First-principles data

Task: estimate the r2SCAN+D3(BJ) result for monoclinic TiMoS₄ [Pm, no. 6].
Answer: unit-cell edge length a 5.683 Å, unit-cell parameter b 3.221 Å, unit-cell parameter c 6.252 Å, theoretical density 4.133 g cm⁻³, average nearest-neighbour interatomic distance 2.400 Å and average distance between Ti and its 6 nearest neighbours 2.424 Å

Q: What does r2SCAN give for tetragonal Ga₂AlPAs₂ [I4̄m2, no. 119] (under 1 GPa)?
A: The unit-cell edge length a is 3.943 Å, the unit-cell parameter c is 16.71 Å, the theoretical density is 4.437 g cm⁻³, the average nearest-neighbour interatomic distance is 2.404 Å, the distance from aluminum to the closest atom in its first coordination shell is 2.431 Å and the first-shell Al bond distance (max.) is 2.431 Å.